{"compound": "HgP2", "space_group": "P63/mmc", "system": "(0001) surface, ending in P over P, from the bulk band edges", "method": "DFT-HSE06", "electron affinity [eV]": 4.49}
{"compound": "(101)-oriented BiSrLi surface", "space_group": "Pnma", "system": "Li termination above Bi, from the bulk band edges", "method": "r2SCAN+rVV10", "electron affinity [eV]": 2.71}
{"compound": "Ba2MgGe2O7", "space_group": "P-421m", "system": "(001) surface, ending in 2 Ba over 2 O, from the bulk band edges", "method": "DFT-r2SCAN", "ionization energy [eV]": 3.62}
{"compound": "(101̄0)-oriented IrAgSbO₆ surface", "space_group": "P3̄1c", "system": "Sb (out of IrSb) termination above a half-occupied layer of O, a half-occupied layer of O, Ir (out of IrSb) and Ag₂O₄", "method": "DFT-r2SCAN", "surface energy [J/m²]": 1.00}
{"compound": "AlCuGeS₄", "space_group": "I4̄", "system": "self-localized hole", "method": "DFT-r2SCAN", "trapping energy [eV]": 0.07, "level above valence band [eV]": 0.21, "distortion energy [eV]": 0.14}
{"compound": "GaN", "system": "aluminum replacing gallium adjacent to carbon replacing nitrogen", "method": "DFT-HSE06", "remark": "shallow levels aren't counted", "highest stable charge [e]": 3, "lowest stable charge [e]": -1}
{"compound": "(010)-oriented Pt₂CuS₄ surface", "space_group": "P2/m", "system": "Pt termination above 2 S", "method": "DFT-r2SCAN", "work function [eV]": 5.28}
{"compound": "ordered InTe₀.₇₅Se₀.₂₅", "space_group": "P2/c", "method": "r2SCAN+rVV10", "states at Fermi level with spin-orbit coupling [per eV per atom]": 0.47}
{"compound": "(112̄0)-oriented IrCa₃O₆ surface", "space_group": "R3̄", "system": "a half-occupied layer of O termination above 2 Ca, 2 O and Ca, from the bulk band edges", "method": "DFT-r2SCAN", "electron affinity [eV]": 3.42}
{"compound": "Cu2MgSiSe4", "space_group": "Pmn21", "system": "Se vacancy, site 2a at 0 0.35 0.89, in the growth that favours it most", "method": "r2SCAN with HSE06 band edges", "remark": "further charges may be stable", "formation energy with Fermi level at valence band top (charge 0) [eV]": 2.29}
{"compound": "2H-CuYO₂", "space_group": "P6₃/mmc", "system": "native yttrium interstitial", "method": "r2SCAN with HSE06 band edges", "transition level above valence band (+3/+2) [eV]": 1.66, "transition level below conduction band (+3/+2) [eV]": 2.29, "transition level above valence band (+2/+1) [eV]": 2.03, "transition level below conduction band (+2/+1) [eV]": 1.92, "transition level above valence band (+1/0) [eV]": 2.47, "transition level below conduction band (+1/0) [eV]": 1.48}
{"compound": "HfZrO4", "space_group": "Pc", "system": "F on O's site next to W on Hf's site, an ordered alloy", "method": "DFT-r2SCAN", "remark": "some electrons of F_O–W_Hf(-2) may be the host's own; some electrons of W_Hf(-3) may be the host's own", "binding energy (positive if they attract) (F_O(+1) + W_Hf(-3) → F_O–W_Hf(-2)) [eV]": 0.67}
{"compound": "MgSi2B12", "space_group": "Pnma", "system": "Si vacancy, site 4c at 0.08 0.25 0.87, in the growth that favours it most", "method": "r2SCAN with HSE06 band edges", "formation energy with Fermi level at valence band top (charge +2) [eV]": 2.59, "formation energy with Fermi level at valence band top (charge +1) [eV]": 3.42, "formation energy with Fermi level at valence band top (charge 0) [eV]": 3.88, "formation energy with Fermi level at valence band top (charge -1) [eV]": 5.10, "formation energy with Fermi level at valence band top (charge -2) [eV]": 7.00, "formation energy with Fermi level at valence band top (charge -3) [eV]": 9.04}
{"compound": "C₄H₂Cl₂N₄O₂", "space_group": "C2/c", "system": "nitrogen vacancy defect, 8f position, fractional coordinates 0.15, 0.16, 0.02, with the compound's decomposition products as reservoirs", "method": "r2SCAN+rVV10 with HSE06 band edges", "remark": "further charges may be stable", "formation energy with Fermi level in mid gap [eV]": 1.22}
{"compound": "4H-SiC", "system": "fluorine replacing carbon adjacent to titanium replacing silicon", "method": "DFT-HSE06", "binding energy (positive if they attract) (F_C(+3) + Ti_Si(0) → F_C–Ti_Si(+3)) [eV]": 0.75, "binding energy (positive if they attract) (F_C(+1) + Ti_Si(0) → F_C–Ti_Si(+1)) [eV]": 0.88, "binding energy (positive if they attract) (F_C(0) + Ti_Si(0) → F_C–Ti_Si(0)) [eV]": 1.80, "binding energy (positive if they attract) (F_C(0) + Ti_Si(-1) → F_C–Ti_Si(-1)) [eV]": 2.28}
{"compound": "(110)-oriented InPt₄Ce surface", "space_group": "F4̄3m", "system": "2 Pt termination above CePt₂In and, on the other side, CePt₂In termination above 2 Pt", "method": "DFT-r2SCAN", "mean surface energy [J/m²]": 1.39, "mean tensile surface stress averaged over directions [N/m]": 1.4}
{"compound": "(101)-oriented Al₂BiS₄ surface", "space_group": "P4/nnc", "system": "a half-occupied layer of S termination above a half-occupied layer of Al, a half-occupied layer of S, S, Al, S and Bi, from the bulk band edges", "method": "DFT-HSE06", "electron affinity [eV]": 3.76}
{"compound": "rutile GeO2", "space_group": "P42/mnm", "system": "O vacancy", "method": "r2SCAN with HSE06 band edges", "remark": "further charges may be stable", "transition level above valence band (+2/0) [eV]": 2.46, "transition level below conduction band (+2/0) [eV]": 1.27}
{"compound": "Ho₃LiGe₂O₈F₂", "space_group": "C2/c", "system": "zirconium replacing holmium, on the 8f position with (x, y, z) = (0.12, 0.29, 0.15)", "method": "DFT-HSE06", "remark": "4f levels left out", "transition level above valence band (+1/-1) [eV]": 4.85, "transition level below conduction band (+1/-1) [eV]": 1.33}
{"compound": "MgZnSi2P4", "space_group": "I-4", "system": "(001) surface, ending in half a plane of MgSi over 2 P, from the bulk band edges", "method": "DFT-HSE06", "ionization energy [eV]": 4.99}
{"compound": "(110)-oriented Heusler TiCo₂Si surface", "system": "TiCo2Si termination above TiCo2Si", "method": "DFT-r2SCAN", "moment within spheres of topmost atoms (Co) [μB]": 0.79}
{"compound": "alpha-SnSe", "space_group": "Pnma", "system": "In on Sn's site", "method": "r2SCAN+rVV10 with HSE06 band edges", "remark": "further charges may be stable", "unpaired electrons (charge 0)": 1, "unpaired electrons (charge -1)": 0.00}
{"compound": "C7H8O2S", "space_group": "P21/c", "system": "neutral H vacancy, site 4e at 0.14 0.16 0.13, H-rich", "method": "r2SCAN+rVV10", "unrelaxed formation energy [eV]": 2.59, "change of net moment [μB]": 1}
{"compound": "Ga₂SiS", "space_group": "I4̄2d", "system": "silicon on the gallium site, at the chemical potential limit most favorable to the defect", "method": "r2SCAN with HSE06 band edges", "formation energy with Fermi level at valence band top (charge +1) [eV]": -0.08, "formation energy with Fermi level at valence band top (charge 0) [eV]": 1.61, "formation energy with Fermi level at valence band top (charge -1) [eV]": 3.10}
{"compound": "(110)-oriented C15 Al₂Sc surface", "space_group": "Fd3̄m", "system": "ScAl termination above Al", "method": "DFT-r2SCAN", "work function [eV]": 3.52}
{"compound": "monoclinic WMgO₄", "system": "native magnesium interstitial", "method": "r2SCAN with HSE06 band edges", "remark": "further charges may be stable", "emission width at 300 K (hole capture at charge +1) [eV]": 0.48}
{"compound": "hexagonal TiZnO₃", "system": "hydrogen at an interstitial site", "method": "DD-RSH-CAM", "emission width at 300 K (hole capture at charge 0) [eV]": 0.74}
{"compound": "Ba2MgMoO6", "space_group": "Fm-3m", "system": "Mo on Mg's site", "method": "r2SCAN with HSE06 band edges", "remark": "further charges may be stable", "zero phonon line (hole capture at charge +3) [eV]": 2.92, "relaxation energy (hole capture at charge +3) [eV]": 1.06, "mean phonon energy (hole capture at charge +3) [meV]": 71, "lower bound on the Huang Rhys factor (hole capture at charge +3)": 15.0, "classical barrier to nonradiative capture (hole capture at charge +3) [eV]": 0.82, "emission peak if radiative (hole capture at charge +3) [eV]": 1.86}
{"compound": "C₉H₇NO₄Zn", "space_group": "C2/c", "system": "oxygen vacancy defect, on the 8f position with (x, y, z) = (0.06, 0.1, 0.57)", "method": "DD-RSH-CAM", "transition level above valence band (+2/+1) [eV]": 1.50, "transition level below conduction band (+2/+1) [eV]": 4.89, "transition level above valence band (+1/0) [eV]": 3.27, "transition level below conduction band (+1/0) [eV]": 3.12, "transition level above valence band (0/-1) [eV]": 5.54, "transition level below conduction band (0/-1) [eV]": 0.85}
{"compound": "Ca₄As₃", "space_group": "Pbam", "system": "sulfur replacing arsenic, 8i site at (0.16, 0.18, 0.23)", "method": "r2SCAN+rVV10 with HSE06 band edges", "remark": "further charges may be stable", "zero phonon line (hole capture at charge 0) [eV]": 0.85, "relaxation energy (hole capture at charge 0) [eV]": 0.54, "mean phonon energy (hole capture at charge 0) [meV]": 22, "lower bound on the Huang Rhys factor (hole capture at charge 0)": 24.2, "classical barrier to nonradiative capture (hole capture at charge 0) [eV]": 0.05}
{"compound": "GaNb₃C", "space_group": "Cmcm", "system": "dilute oxygen replacing carbon", "method": "DFT-r2SCAN", "heat of solution at saturation [eV]": 0.60, "change of volume [Å³ per solute atom]": -1.7}
{"compound": "ordered CdSe₀.₂₅S₀.₇₅", "space_group": "R3m", "system": "selenium vacancy defect", "method": "r2SCAN+rVV10 with HSE06 band edges", "remark": "further charges may be stable", "transition level above valence band (+2/0) [eV]": 0.67, "transition level below conduction band (+2/0) [eV]": 1.04}